| Crystal | Space group | System | Method | Remark | Result |
|---|---|---|---|---|---|
| MgTiGa₂ | No. 123 | - | RPA@r2SCAN | - | energy of formation -0.35 eV per atom |
| VNbSiGe | No. 25 | on the lattice of TiNbSiGe | DFT-HSE06 | - | computed band gap 0.00 eV |
| NbRuZn | P63/mmc | - | DFT-PBEsol | - | resistivity times mean free path, ρλ (along c) 5.827 10⁻¹⁶ Ω m² |
| Li₂InGaO₄ | No. 82 | at 12 GPa | DFT (LDA) | - | volume 10.4 Å³ per atom |
| CaZn₂WO₆ | No. 146 | - | r2SCAN+D3(BJ) | - | volume 11.8 Å³ per atom |
| MgZn3TeSe3 | Pm | - | PET-MAD-S 1.6 (machine-learned potential) | without LO-TO splitting | top optical phonon 306 cm⁻¹ |
| Na₂BrCl | No. 123 | - | PET-MAD-S 1.6 (machine-learned potential) | - | volume 24.2 Å³ per atom |
| Na2CdI4 | Cmmm | - | BLYP | doubtful: it includes the strain energy of another functional's geometry | energy of formation -1.05 eV per atom |